{"compound": "monoclinic ZrO2", "system": "O_i defect, C1 geometry, q = +2", "method": "HSE06 at r2SCAN's lattice", "average distance between the defect O atom and 2 neighboring O atoms [Å]": 1.431}